Ga on Si's site next to interstitial Fe in diamond cubic Si (Fd-3m) (charge 0, spin 3/2, about C3v symmetry, nucleus: Si with 3 Si at 2.35 to 2.39 Å, 1 Ga at 2.44 Å and 1 Fe at 2.69 Å, 2.69 Å from the atom with the most spin, mean of 3 alike) was studied in HSE (remark: the isotropic part lacks core polarization), where its Si-29 contact hyperfine constant equals -8.92 MHz and its ²⁹Si anisotropic hyperfine parameter b (with A∥ = a + 2b) equals -1.07 MHz.